Simulation summary

formula, method, remark, result
a-Sc₁₃.₆Hf₁₂.₉Zr₁₀.₃O₅₅.₆N₇.₆, r²SCAN+rVV10, a learned potential made the glass, specific heat capacity in the harmonic approximation at 100 K 0.150 J/(g K); specific heat capacity in the harmonic approximation at 150 K 0.236 J/(g K); specific heat capacity in the harmonic approximation at 200 K 0.304 J/(g K); specific heat capacity in the harmonic approximation at 250 K 0.354 J/(g K); specific heat capacity in the harmonic approximation at 300 K 0.389 J/(g K); specific heat capacity in the harmonic approximation at 400 K 0.434 J/(g K)
amorphous Bi-doped TiO₂ (20 cation % Bi), r²SCAN+rVV10, a learned potential made the glass, specific heat capacity in the harmonic approximation at 500 K 0.581 J/(g K); specific heat capacity in the harmonic approximation at 600 K 0.601 J/(g K)
a-Si-B-P-O (cation ratio Si:B:P = 54:31:15), r²SCAN+rVV10, a learned potential made the glass, specific heat capacity in the harmonic approximation at 500 K 1.02 J/(g K); specific heat capacity in the harmonic approximation at 600 K 1.10 J/(g K)
a-Hf-Lu-O (cation ratio Hf:Lu = 73:27), r²SCAN+rVV10, a learned potential made the glass, specific heat capacity in the harmonic approximation at 100 K 0.118 J/(g K); specific heat capacity in the harmonic approximation at 150 K 0.171 J/(g K); specific heat capacity in the harmonic approximation at 200 K 0.213 J/(g K); specific heat capacity in the harmonic approximation at 250 K 0.243 J/(g K); specific heat capacity in the harmonic approximation at 300 K 0.266 J/(g K); specific heat capacity in the harmonic approximation at 400 K 0.294 J/(g K)
a-Hf-Ti-Al-Si-O (cation ratio Hf:Ti:Al:Si = 57:24:11:8), r²SCAN+rVV10, a learned potential made the glass, specific heat capacity in the harmonic approximation at 100 K 0.138 J/(g K); specific heat capacity in the harmonic approximation at 150 K 0.212 J/(g K); specific heat capacity in the harmonic approximation at 200 K 0.273 J/(g K); specific heat capacity in the harmonic approximation at 250 K 0.320 J/(g K); specific heat capacity in the harmonic approximation at 300 K 0.355 J/(g K); specific heat capacity in the harmonic approximation at 400 K 0.402 J/(g K)
amorphous Si72Ba28 oxide, r²SCAN+rVV10, a learned potential made the glass, specific heat capacity in the harmonic approximation at 100 K 0.225 J/(g K); specific heat capacity in the harmonic approximation at 150 K 0.320 J/(g K); specific heat capacity in the harmonic approximation at 200 K 0.397 J/(g K); specific heat capacity in the harmonic approximation at 250 K 0.459 J/(g K); specific heat capacity in the harmonic approximation at 300 K 0.512 J/(g K); specific heat capacity in the harmonic approximation at 400 K 0.590 J/(g K)
"amorphous tin-arsenic-antimony-selenium (8 at.% Sn, 18 at.% As, 11 at.% Sb and 63 at.% Se)", r²SCAN+rVV10, a learned potential made the glass, specific heat capacity in the harmonic approximation at 500 K 0.285 J/(g K); specific heat capacity in the harmonic approximation at 600 K 0.286 J/(g K)
amorphous Ge34Te35Se31, r²SCAN+rVV10, a learned potential made the glass, specific heat capacity in the harmonic approximation at 100 K 0.195 J/(g K); specific heat capacity in the harmonic approximation at 150 K 0.227 J/(g K); specific heat capacity in the harmonic approximation at 200 K 0.242 J/(g K); specific heat capacity in the harmonic approximation at 250 K 0.250 J/(g K); specific heat capacity in the harmonic approximation at 300 K 0.254 J/(g K); specific heat capacity in the harmonic approximation at 400 K 0.259 J/(g K)
amorphous Ge17Sn14Se69, r²SCAN+rVV10, a learned potential made the glass, specific heat capacity in the harmonic approximation at 100 K 0.209 J/(g K); specific heat capacity in the harmonic approximation at 150 K 0.248 J/(g K); specific heat capacity in the harmonic approximation at 200 K 0.267 J/(g K); specific heat capacity in the harmonic approximation at 250 K 0.278 J/(g K); specific heat capacity in the harmonic approximation at 300 K 0.284 J/(g K); specific heat capacity in the harmonic approximation at 400 K 0.290 J/(g K)
a-Al-Si-Ta-O (cation ratio Al:Si:Ta = 61:26:13), r²SCAN+rVV10, a learned potential made the glass, specific heat capacity in the harmonic approximation at 500 K 0.752 J/(g K); specific heat capacity in the harmonic approximation at 600 K 0.794 J/(g K)
a-Si₂₂.₂Mg₁₆.₄B₃.₄O₄₂.₄N₁₅.₇, r²SCAN+rVV10, a learned potential made the glass, specific heat capacity in the harmonic approximation at 100 K 0.254 J/(g K); specific heat capacity in the harmonic approximation at 150 K 0.427 J/(g K); specific heat capacity in the harmonic approximation at 200 K 0.573 J/(g K); specific heat capacity in the harmonic approximation at 250 K 0.693 J/(g K); specific heat capacity in the harmonic approximation at 300 K 0.791 J/(g K); specific heat capacity in the harmonic approximation at 400 K 0.933 J/(g K)
a-Si-P-Y-O (cation ratio Si:P:Y = 51:26:23), r²SCAN+rVV10, a learned potential made the glass, specific heat capacity in the harmonic approximation at 500 K 0.804 J/(g K); specific heat capacity in the harmonic approximation at 600 K 0.852 J/(g K)
amorphous N55Si45 at 3.076 g/cm³, r²SCAN+rVV10, a learned potential made the glass, specific heat capacity in the harmonic approximation at 100 K 0.153 J/(g K); specific heat capacity in the harmonic approximation at 150 K 0.306 J/(g K); specific heat capacity in the harmonic approximation at 200 K 0.452 J/(g K); specific heat capacity in the harmonic approximation at 250 K 0.581 J/(g K); specific heat capacity in the harmonic approximation at 300 K 0.690 J/(g K); specific heat capacity in the harmonic approximation at 400 K 0.851 J/(g K)
"a-C:H (16 at.% H, 2.665 g/cm3)", r²SCAN+rVV10, a learned potential made the glass; the glass is under strong stress, specific heat capacity in the harmonic approximation at 100 K 0.0904 J/(g K); specific heat capacity in the harmonic approximation at 150 K 0.223 J/(g K); specific heat capacity in the harmonic approximation at 200 K 0.385 J/(g K); specific heat capacity in the harmonic approximation at 250 K 0.560 J/(g K); specific heat capacity in the harmonic approximation at 300 K 0.736 J/(g K); specific heat capacity in the harmonic approximation at 400 K 1.06 J/(g K)
"tantalum-titanium-zirconium metallic glass (69 at.% Ta, 21 at.% Ti and 10 at.% Zr)", r²SCAN, a learned potential made the glass; some cells are partly ordered, specific heat capacity in the harmonic approximation at 500 K 0.171 J/(g K); specific heat capacity in the harmonic approximation at 600 K 0.171 J/(g K)
amorphous silicon-selenium (29 at.% Si and 71 at.% Se), r²SCAN+rVV10, a learned potential made the glass, specific heat capacity in the harmonic approximation at 500 K 0.372 J/(g K); specific heat capacity in the harmonic approximation at 600 K 0.377 J/(g K)
a-La-Ga-Nb-O (cation ratio La:Ga:Nb = 43:37:20), r²SCAN+rVV10, a learned potential made the glass, specific heat capacity in the harmonic approximation at 500 K 0.464 J/(g K); specific heat capacity in the harmonic approximation at 600 K 0.478 J/(g K)
"a-Si:H (12 at.% H, 2.258 g/cm3)", r²SCAN+rVV10, a learned potential made the glass, specific heat capacity in the harmonic approximation at 100 K 0.302 J/(g K); specific heat capacity in the harmonic approximation at 150 K 0.470 J/(g K); specific heat capacity in the harmonic approximation at 200 K 0.600 J/(g K); specific heat capacity in the harmonic approximation at 250 K 0.693 J/(g K); specific heat capacity in the harmonic approximation at 300 K 0.757 J/(g K); specific heat capacity in the harmonic approximation at 400 K 0.836 J/(g K)
amorphous Si68Ba16Al10P6 oxide, r²SCAN+rVV10, a learned potential made the glass, specific heat capacity in the harmonic approximation at 100 K 0.238 J/(g K); specific heat capacity in the harmonic approximation at 150 K 0.352 J/(g K); specific heat capacity in the harmonic approximation at 200 K 0.446 J/(g K); specific heat capacity in the harmonic approximation at 250 K 0.525 J/(g K); specific heat capacity in the harmonic approximation at 300 K 0.590 J/(g K); specific heat capacity in the harmonic approximation at 400 K 0.689 J/(g K)
a-Nb-La-Bi-Si-O (cation ratio Nb:La:Bi:Si = 65:18:12:5), r²SCAN+rVV10, a learned potential made the glass, specific heat capacity in the harmonic approximation at 100 K 0.181 J/(g K); specific heat capacity in the harmonic approximation at 150 K 0.263 J/(g K); specific heat capacity in the harmonic approximation at 200 K 0.325 J/(g K); specific heat capacity in the harmonic approximation at 250 K 0.372 J/(g K); specific heat capacity in the harmonic approximation at 300 K 0.406 J/(g K); specific heat capacity in the harmonic approximation at 400 K 0.452 J/(g K)
"amorphous germanium-arsenic-tellurium-selenium (30 at.% Ge, 30 at.% As, 28 at.% Te and 12 at.% Se)", r²SCAN+rVV10, a learned potential made the glass, specific heat capacity in the harmonic approximation at 500 K 0.274 J/(g K); specific heat capacity in the harmonic approximation at 600 K 0.276 J/(g K)
"amorphous germanium-selenium-sulfur (28 at.% Ge, 20 at.% Se and 52 at.% S)", r²SCAN+rVV10, a learned potential made the glass, specific heat capacity in the harmonic approximation at 100 K 0.256 J/(g K); specific heat capacity in the harmonic approximation at 150 K 0.331 J/(g K); specific heat capacity in the harmonic approximation at 200 K 0.377 J/(g K); specific heat capacity in the harmonic approximation at 250 K 0.405 J/(g K); specific heat capacity in the harmonic approximation at 300 K 0.423 J/(g K); specific heat capacity in the harmonic approximation at 400 K 0.443 J/(g K)
"amorphous germanium-arsenic-tellurium-selenium (11 at.% Ge, 14 at.% As, 27 at.% Te and 48 at.% Se)", r²SCAN+rVV10, a learned potential made the glass, specific heat capacity in the harmonic approximation at 100 K 0.201 J/(g K); specific heat capacity in the harmonic approximation at 150 K 0.234 J/(g K); specific heat capacity in the harmonic approximation at 200 K 0.249 J/(g K); specific heat capacity in the harmonic approximation at 250 K 0.258 J/(g K); specific heat capacity in the harmonic approximation at 300 K 0.263 J/(g K); specific heat capacity in the harmonic approximation at 400 K 0.268 J/(g K)
a-Zn-In-Ga-Si-O (cation ratio Zn:In:Ga:Si = 69:20:6:5), r²SCAN+rVV10, a learned potential made the glass, specific heat capacity in the harmonic approximation at 100 K 0.219 J/(g K); specific heat capacity in the harmonic approximation at 150 K 0.309 J/(g K); specific heat capacity in the harmonic approximation at 200 K 0.377 J/(g K); specific heat capacity in the harmonic approximation at 250 K 0.426 J/(g K); specific heat capacity in the harmonic approximation at 300 K 0.462 J/(g K); specific heat capacity in the harmonic approximation at 400 K 0.507 J/(g K)
amorphous C75B25 at 3.028 g/cm³, r²SCAN+rVV10, a learned potential made the glass; the glass is under strong stress, specific heat capacity in the harmonic approximation at 500 K 1.33 J/(g K); specific heat capacity in the harmonic approximation at 600 K 1.51 J/(g K)
a-Zr-Al-Ti-Si-O (cation ratio Zr:Al:Ti:Si = 35:27:21:17), r²SCAN+rVV10, a learned potential made the glass, specific heat capacity in the harmonic approximation at 100 K 0.208 J/(g K); specific heat capacity in the harmonic approximation at 150 K 0.337 J/(g K); specific heat capacity in the harmonic approximation at 200 K 0.443 J/(g K); specific heat capacity in the harmonic approximation at 250 K 0.526 J/(g K); specific heat capacity in the harmonic approximation at 300 K 0.590 J/(g K); specific heat capacity in the harmonic approximation at 400 K 0.676 J/(g K)
amorphous Hf50Lu39Si11 oxynitride with 13% N, r²SCAN+rVV10, a learned potential made the glass, specific heat capacity in the harmonic approximation at 500 K 0.319 J/(g K); specific heat capacity in the harmonic approximation at 600 K 0.330 J/(g K)
a-Ti-Ta-Pb-O (cation ratio Ti:Ta:Pb = 67:28:5), r²SCAN+rVV10, a learned potential made the glass, specific heat capacity in the harmonic approximation at 100 K 0.175 J/(g K); specific heat capacity in the harmonic approximation at 150 K 0.271 J/(g K); specific heat capacity in the harmonic approximation at 200 K 0.347 J/(g K); specific heat capacity in the harmonic approximation at 250 K 0.405 J/(g K); specific heat capacity in the harmonic approximation at 300 K 0.448 J/(g K); specific heat capacity in the harmonic approximation at 400 K 0.504 J/(g K)
a-Pb₂₀.₅O₅₇.₅Bi₁₃.₈Si₈.₁, r²SCAN+rVV10, a learned potential made the glass; the cells have voids, specific heat capacity in the harmonic approximation at 100 K 0.137 J/(g K); specific heat capacity in the harmonic approximation at 150 K 0.176 J/(g K); specific heat capacity in the harmonic approximation at 200 K 0.204 J/(g K); specific heat capacity in the harmonic approximation at 250 K 0.225 J/(g K); specific heat capacity in the harmonic approximation at 300 K 0.240 J/(g K); specific heat capacity in the harmonic approximation at 400 K 0.260 J/(g K)
"amorphous arsenic-antimony-selenium (13 at.% As, 31 at.% Sb and 56 at.% Se)", r²SCAN+rVV10, a learned potential made the glass, specific heat capacity in the harmonic approximation at 500 K 0.268 J/(g K); specific heat capacity in the harmonic approximation at 600 K 0.269 J/(g K)
"cobalt-iron-boron metallic glass (45 at.% Co, 21 at.% Fe and 34 at.% B)", r²SCAN, a learned potential made the glass, specific heat capacity in the harmonic approximation at 500 K 0.549 J/(g K); specific heat capacity in the harmonic approximation at 600 K 0.563 J/(g K)
amorphous B30Y26Zr24Si20 oxide, r²SCAN+rVV10, a learned potential made the glass, specific heat capacity in the harmonic approximation at 500 K 0.684 J/(g K); specific heat capacity in the harmonic approximation at 600 K 0.719 J/(g K)